Formula & Symmetry & System & Method & Donor ionization energy ΔE_D from the conduction band edge [eV] & Acceptor level above the VBM [eV] & Deepest defect level measured from the nearest band edge [eV] \\
\hline
Zr2ON2 & C2/m & Si on N's site & r2SCAN, against HSE06's band edges & 0.50 & 2.41 & 0.50 \\